compound & space group & case & theory & remark & result & lab value \\
\hline
Sn on In's site beside a vacancy of Se in free-standing monolayer InSe & - & - & rev-vdW-DF2 & not checked against measurements & formation energy when neutral (from α-Sn, solid In and solid Se) 2.47 eV & - \\
the aqueous conversion of [Cd(C2H4O7P2)(H2O)4]²⁻ (distorted octahedral, singlet, ligand bound by 2 phosphoryl O, protonated at alcohol O) to [Cd(C2H4O7P2)(H2O)3]²⁻ (trigonal bipyramidal, singlet, ligand bound by 2 phosphoryl O, protonated at alcohol O) & - & balanced by liquid water; ligand, in any protonation state: 1-hydroxyethane-1,1-diphosphonate & r2SCAN-D4/SMD//B3LYP-D4 with no outer waters & not checked against measurements & ΔG° at 25 °C 5.6 kJ mol⁻¹ & - \\
the gas-phase reaction SnH2(NMe3) → SnH2 + NMe3 & - & - & a collision-limit estimate on CCSD(T)//PBE0-D3(BJ) & not checked against measurements & common logarithm of an upper bound on the high-pressure-limit rate constant in s⁻¹ at 200 °C 5.8; common logarithm of an upper bound on the high-pressure-limit rate constant in s⁻¹ at 300 °C 7.7; common logarithm of an upper bound on the high-pressure-limit rate constant in s⁻¹ at 400 °C 9.1 & - \\
gas-phase decomposition of the Se(OH)₂⁻ anion to OH⁻ and neutral Se(OH) & - & - & ωB97M-V//ωB97X-D3(BJ) & not checked against measurements & energy of dissociation at 0 K 1.78 eV & - \\
iodine on the nitrogen site in freestanding monolayer h-BN & - & - & dielectric-dependent range-separated hybrid r2SCAN & the conduction band edge is a weakly bound state; such values missed their lab check & (+2/+1) level's depth below the conduction band minimum 7.15 eV; (+1/0) level's depth below the conduction band minimum 6.20 eV; (0/-1) level's depth below the conduction band minimum 1.22 eV & - \\
bixbyite In₂O₃ & - & O vacancy, charge +2, atom: O with 4 In at 2.13 to 2.33 Å, 2.6 Å from the defect & HSE06 ΔSCF on r2SCAN geometries & such values missed their lab check & ΔEB(O 1s) relative to the perfect crystal 1.18 eV & - \\
beta-Ga2O3 & C2/m & vacancy of Ga, on the Ga site with 4 O neighbours at a mean 1.84 Å, net spin 2 μB at charge -1 and 1 μB at charge -2, in a metastable form at charge -2 & DD-r2SCAN + one-dimensional multiphonon theory with HSE06 coupling & one charge is never the lowest (negative U); from an extrapolated curve; such values missed their lab check badly, and real capture can be far faster & direct NMP electron capture cross section, 300 K, charge state -1 6.3e-20 cm² & - \\
amorphous indium gallium oxide (1:5 In:Ga) with one O replaced by N & - & site: O, original bonds: O–Ga 1.85 Å, O–Ga 1.86 Å, O–In 2.18 Å & DFT-HSE06 & a learned potential made the glass; not checked against measurements, and a related check on crystals missed; one site in one model & O-vacancy filling reaction energy vs. ½N₂ (q_empty = 0, q_filled = -1, EF at CBM, favorable below zero) 0.26 eV; O-vacancy filling reaction energy vs. ½N₂ (q_empty = +2, q_filled = -1, EF at CBM, favorable below zero) -1.51 eV & - \\
amorphous multicomponent oxide with In, Ga and Zn cations in a mole ratio of 4:2:3 & - & In atom (bonded to 6 O at 2.04 to 2.30 Å), defect-free quenched configuration #6 & DFT-r2SCAN & such values missed their lab check, which had only other elements; a learned potential made the glass; the sign means little, as η is near 1 & ¹¹⁵In nuclear quadrupole coupling constant (C_Q) 238 MHz; quadrupolar asymmetry 0.90 & - \\
hydroxylated m-ZrO₂(-111) with 4.5 bridging OH/nm² & - & reaction Ru(EtCp)2 → Ru(EtCp)* + EtCp* (Ru(EtCp)2 = bis(ethylcyclopentadienyl)ruthenium), at a gas pressure of 10 Pa, in a 1.33 nm² simulation cell & transition-state theory on r2SCAN+rVV10 & this method missed its lab check on sticking probabilities; the product can fall back, so it assumes a further step that takes 1 s; the saddle may be that of another motion; with estimated vibrations & log10 of the net rate per site in s⁻¹ at 150 °C, ignoring competing reactions -24.6; log10 of the net rate per site in s⁻¹ at 250 °C, ignoring competing reactions -22.8; log10 of the net rate per site in s⁻¹ at 350 °C, ignoring competing reactions -21.5; log10 of the net rate per site in s⁻¹ at 450 °C, ignoring competing reactions -20.6 & - \\
α-quartz O₂Si & - & Al atom occupying a Si lattice site paired with a Ge atom occupying a Si lattice site, charge 0, spin 1/2, about C1 symmetry, nucleus: O with 1 Ge at 1.80 Å and 1 Al at 1.84 Å, with the most spin & DFT-HSE06 & HSE06, which gave the structure, may spread the hole too far & atomic p spin population ρp (PAW sphere) 0.609 electrons & - \\
Al₃Zr(103) slab & I4/mmm, #139 & outer planes as cut: Al/Al/Al/Al at depths of 0.0/0.4/0.8/1.2 Å, number 1 by rising energy of 2 such terminations, which differ deeper down, axes: 4.0 × 4.0 × 17.3 Å & rev-vdW-DF2 & not checked against measurements & work function 4.45 eV & Al3Zr (phase not stated): work function 3.31 eV (1400 K, approximate) \\